the reaction cyclo[CH2CH2CH2CH2CHCH]* → cyclo[CH2CH2CH2CHCHCH]* + H* on Mo(321) by RPBE//rev-vdW-DF2 → barrier height from the adsorbed reactant to the transition state 0.26 eV, E_TS − E(gas-phase reactant) -0.38 eV
the reaction Ru(C6H6)(chd)* → Ru(cyclo[CCHCHCHCHCH])(chd)* + H* on Ru(0001) precovered with 3.8 NH per nm², 1.59 nm² cell, chd: 1,3-cyclohexadiene by r2SCAN+rVV10//rev-vdW-DF2 (remark: the same calculation in rev-vdW-DF2 missed its lab check on clean surfaces' barriers) → barrier height from the adsorbed reactant to the transition state 0.85 eV, difference in gas-referenced transition-state energy between the covered and clean surfaces (covered − clean) 0.77 eV